First-principles data

With transition-state theory on rev-vdW-DF2//r2SCAN+rVV10, we obtain for the reaction O-Cu(acac)* + H2 → O-CuH* + Hacac (co-reactant's ligand exchange; following O-H* + Cu(acac)2 → O-Cu(acac)* + Hacac; the grafted Cu is bonded to one O of the surface) on α-cristobalite SiO<sub>2</sub>(101) with 4.9 single Si-OH groups per nm² (1.63 nm² cell) (remark: r2SCAN+rVV10 missed its lab check on barriers; the products lie above the transition state) a decadic logarithm of the rate per available site in 1/s, from the gas phase over the barrier, at 1 Torr and 100 °C of -12.2, a decadic logarithm of the rate per available site in 1/s, from the gas phase over the barrier, at 1 Torr and 200 °C of -9.0, a decadic logarithm of the rate per available site in 1/s, from the gas phase over the barrier, at 1 Torr and 300 °C of -6.8 and a decadic logarithm of the rate per available site in 1/s, from the gas phase over the barrier, at 1 Torr and 400 °C of -5.3. With transition-state theory on r2SCAN+rVV10, we obtain for the etch step (*NH)2(*O)SiF + HF(g) → (*NH)(*O)SiF2 + *NH2 (HF breaking the Si-N back bond, with a neighbouring group of the surface as the proton's relay) on amorphous Si2N2O with 1.7 NH2, 3.4 OH and 3.4 NH per nm² (at a site where one Si atom starts bonded to F at 1.59, O at 1.64, N at 1.69, N at 1.71 Å, 1.18 nm² cell) (remark: this method missed its lab check on barriers; its edge-sharing tetrahedra may be unusually reactive; one patch of a glass that a learned potential made; one site of one small amorphous model; the surface is metastable, as it has a lower form) a log10 of the rate in s⁻¹ at which a free site reacts over the barrier with the gas at 1 Torr, 250 °C of -1.6, a log10 of the rate in s⁻¹ at which a free site reacts over the barrier with the gas at 1 Torr, 600 °C of -0.2, a log10 of the first-order rate constant in s⁻¹ for reaction of the adsorbed reactant at 25 °C of -10.0, a log10 of the first-order rate constant in s⁻¹ for reaction of the adsorbed reactant at 250 °C of -0.4 and a log10 of the first-order rate constant in s⁻¹ for reaction of the adsorbed reactant at 600 °C of 4.7. Calculations on the etch step (*Si)3SiCl + H(g) → (*Si)2SiHCl + *Si• (H• breaking the Si-Si back bond) on Si(111) with one Cl on each top Si atom (1.15 nm² cell) with transition-state theory on HSE06-D3(BJ)//r2SCAN+rVV10 with a CCSD(T) cluster correction (remark: this method missed its lab check on barriers; semilocal DFT tends to lower or remove radicals' barriers; the saddle may be that of another motion) yield a log10 of the rate in s⁻¹ at which a free site reacts over the barrier with the gas at 1 Torr, 25 °C of -0.4, a log10 of the rate in s⁻¹ at which a free site reacts over the barrier with the gas at 1 Torr, 250 °C of 2.0 and a log10 of the rate in s⁻¹ at which a free site reacts over the barrier with the gas at 1 Torr, 600 °C of 3.2. With transition-state theory on RPBE//r2SCAN+rVV10, we obtain for the reaction N-SiH2(NEt2)* + NH2 → N-SiH(NH2)(NEt2)* + H (ligand's substitution by a radical; following N-H* + SiH2(NEt2)2 → N-SiH2(NEt2)* + HNEt2; the grafted Si is bonded to one NH of the surface) on NH<sub>2</sub>/NH-terminated β-Si<sub>3</sub>N<sub>4</sub>(0001) (6.0 NH<sub>2</sub> nm⁻², 6.0 NH nm⁻²) (1.50 nm² cell) (remark: not checked against measurements; a barrierless path may exist; a higher saddle may lie on the way; a lower path may exist) a decadic logarithm of the rate per available site in 1/s, from the gas phase over the barrier, at 1 Torr and 100 °C of -2.1, a decadic logarithm of the rate per available site in 1/s, from the gas phase over the barrier, at 1 Torr and 200 °C of -1.1, a decadic logarithm of the rate per available site in 1/s, from the gas phase over the barrier, at 1 Torr and 300 °C of -0.5 and a decadic logarithm of the rate per available site in 1/s, from the gas phase over the barrier, at 1 Torr and 400 °C of 0.0. Calculations on the reaction SiHCl3(g) → SiCl3* + H* (dissociative adsorption; SiCl3 goes to the Sn atom and H to the Ge atom) at the two atoms of one dimer (bare Ge and bare Sn) on H/Ge(001)-(2×1), H-covered everywhere but the reaction site (2.56 nm² cell) with transition-state theory on HSE06-D3(BJ)//r2SCAN+rVV10 with a ωB97M-V cluster correction (remark: r2SCAN+rVV10 missed its lab check on barriers) yield a decadic logarithm of the rate per available site in 1/s, from the gas phase over the barrier, at 1 Torr and 300 °C of -3.6, a decadic logarithm of the rate per available site in 1/s, from the gas phase over the barrier, at 1 Torr and 400 °C of -2.9, a decadic logarithm of the rate per available site in 1/s, from the gas phase over the barrier, at 1 Torr and 500 °C of -2.3, a log₁₀ of the first-order rate constant for reaction from the adsorbed state, in s⁻¹, at 300 °C of 2.6, a log₁₀ of the first-order rate constant for reaction from the adsorbed state, in s⁻¹, at 400 °C of 4.0 and a log₁₀ of the first-order rate constant for reaction from the adsorbed state, in s⁻¹, at 500 °C of 5.0. Calculations on the ligand transfer F* + AlCl(CH3)2 → CH3* + AlFCl(CH3), which hands CH3 to a top Ti atom (originally bonded to 4 O and 2 F) on fluorinated anatase TiO2(101), with 10.3 F per nm² (1.16 nm² cell) with transition-state theory on rev-vdW-DF2//r2SCAN+rVV10 (remark: r2SCAN+rVV10 missed its lab check on barriers; a higher saddle may lie on the way; the path was followed in a higher electronic state; the products lie above the transition state) yield a log10 of the rate in s⁻¹ at which a free site reacts over the barrier with the gas at 1 Torr, 150 °C of -2.3, a log10 of the rate in s⁻¹ at which a free site reacts over the barrier with the gas at 1 Torr, 250 °C of -2.0 and a log10 of the rate in s⁻¹ at which a free site reacts over the barrier with the gas at 1 Torr, 350 °C of -1.9. Calculations on the reaction H(g) + SiH2Cl* → SiH2* + HCl(g) (abstraction by a radical) at a surface Si atom on otherwise H-covered 4H-SiC(0001) (a neighbouring Si bears H, 0.98 nm² cell) with transition-state theory on ωB97M-V//r2SCAN+rVV10 with a CCSD(T) cluster correction (remark: r2SCAN+rVV10 missed its lab check on barriers) yield a decadic logarithm of the rate per available site in 1/s, from the gas phase over the barrier, at 1 Torr and 1100 °C of 3.2, a decadic logarithm of the rate per available site in 1/s, from the gas phase over the barrier, at 1 Torr and 1350 °C of 3.6 and a decadic logarithm of the rate per available site in 1/s, from the gas phase over the barrier, at 1 Torr and 1600 °C of 3.9. Calculations on the etch step (*Ge)2(*GeH)Ge• + NF3(g) → (*Ge)2(*GeH)GeF + NF2(g) (the dangling bond taking F from NF3) on dimerized Ge(100)-(2×1) with one terminal Ge-H bond per dimer atom (1.28 nm² cell) with transition-state theory on rev-vdW-DF2//r2SCAN+rVV10 (remark: r2SCAN+rVV10 missed its lab check on barriers; semilocal DFT tends to lower or remove radicals' barriers) yield a log base 10 of the number of barrier crossings per second per open site from the gas at 25 °C and 1 Torr of 3.9, a log base 10 of the number of barrier crossings per second per open site from the gas at 250 °C and 1 Torr of 3.6 and a log base 10 of the number of barrier crossings per second per open site from the gas at 600 °C and 1 Torr of 3.7. Calculations on the ligand transfer F* + BCl3 → Cl* + BFCl2, which hands Cl to a top Ga atom (originally bonded to 5 F; already with 2 Cl in place of as many F) on GaF3(01-12) at its fivefold site (2.01 nm² cell) with transition-state theory on ωB97M-V//r2SCAN+rVV10 (remark: r2SCAN+rVV10 missed its lab check on barriers; a higher saddle may lie on the way; other bonds change too; the saddle covers only a later part of the step) yield a log10 of the rate in s⁻¹ at which a free site reacts over the barrier with the gas at 1 Torr, 250 °C of -6.7, a log10 of the rate in s⁻¹ at which a free site reacts over the barrier with the gas at 1 Torr, 350 °C of -5.5, a log10 of the first-order rate constant in s⁻¹ for reaction of the adsorbed reactant at 150 °C of -9.8, a log10 of the first-order rate constant in s⁻¹ for reaction of the adsorbed reactant at 250 °C of -5.4 and a log10 of the first-order rate constant in s⁻¹ for reaction of the adsorbed reactant at 350 °C of -2.5. Calculations on the reaction NH3 → NH2* + H* (dissociative adsorption) on bare Al(111) facet (1.10 nm² cell) with transition-state theory on rev-vdW-DF2//r2SCAN+rVV10 (remark: r2SCAN+rVV10 missed its lab check on barriers) yield a decadic logarithm of the rate per available site in 1/s, from the gas phase over the barrier, at 1 Torr and 100 °C of -2.6, a decadic logarithm of the rate per available site in 1/s, from the gas phase over the barrier, at 1 Torr and 200 °C of -1.5, a decadic logarithm of the rate per available site in 1/s, from the gas phase over the barrier, at 1 Torr and 300 °C of -0.7, a decadic logarithm of the rate per available site in 1/s, from the gas phase over the barrier, at 1 Torr and 400 °C of -0.1, a log₁₀ of the first-order rate constant for reaction from the adsorbed state, in s⁻¹, at 100 °C of -1.3 and a log₁₀ of the first-order rate constant for reaction from the adsorbed state, in s⁻¹, at 200 °C of 1.6. Calculations on the etch step (*GeH)(*Si)2Si(OH) + HF(g) → (*GeH)(*Si)2SiF + H2O(g) (HF replacing OH) on Si<sub>0.5</sub>Ge<sub>0.5</sub>(100) fully covered by OH–Si–Ge–H dimers, with the adsorbates on alternating sides of the row (at the Si that starts bonded to O at 1.66, Si at 2.35, Si at 2.36 and Ge at 2.47 Å, whose 1.66 Å bond breaks, 1.22 nm² cell) with transition-state theory on HSE06-D3(BJ)//r2SCAN+rVV10 with a ωB97M-V cluster correction (remark: r2SCAN+rVV10 missed its lab check on barriers; one random arrangement of the alloy) yield a log base 10 of the number of barrier crossings per second per open site from the gas at 25 °C and 1 Torr of -7.5, a log base 10 of the number of barrier crossings per second per open site from the gas at 250 °C and 1 Torr of -3.3, a log base 10 of the number of barrier crossings per second per open site from the gas at 600 °C and 1 Torr of -1.1, a base-10 logarithm of the first-order rate constant in s⁻¹ for reaction of the adsorbed reactant at 25 °C of -7.4, a base-10 logarithm of the first-order rate constant in s⁻¹ for reaction of the adsorbed reactant at 250 °C of 0.9 and a base-10 logarithm of the first-order rate constant in s⁻¹ for reaction of the adsorbed reactant at 600 °C of 5.3. With transition-state theory on rev-vdW-DF2//r2SCAN+rVV10, we obtain for the reaction W(CO)6 → W(CO)5* + CO* (dissociative adsorption) on bare Ag(111) facet (1.15 nm² cell) (remark: r2SCAN+rVV10 missed its lab check on barriers) a decadic logarithm of the rate per available site in 1/s, from the gas phase over the barrier, at 1 Torr and 100 °C of -10.3, a decadic logarithm of the rate per available site in 1/s, from the gas phase over the barrier, at 1 Torr and 200 °C of -8.0, a decadic logarithm of the rate per available site in 1/s, from the gas phase over the barrier, at 1 Torr and 300 °C of -6.5, a decadic logarithm of the rate per available site in 1/s, from the gas phase over the barrier, at 1 Torr and 400 °C of -5.4, a log₁₀ of the first-order rate constant for reaction from the adsorbed state, in s⁻¹, at 100 °C of -1.5 and a log₁₀ of the first-order rate constant for reaction from the adsorbed state, in s⁻¹, at 200 °C of 1.4.